First-principles data

Ru substituting for one Mo atom in the first layer of the Mo(100) surface was studied in BEEF-vdW on rescaled rev-vdW-DF2 geometries (remark: the same calculation in rev-vdW-DF2 missed its lab check on pure metals), where its Ru_Mo defect formation energy with chemical potentials from solid Ru and solid Mo equals -0.49 eV and its segregation energy relative to the equivalent site 4.6 Å below the surface (negative if this site is favored) equals -0.87 eV.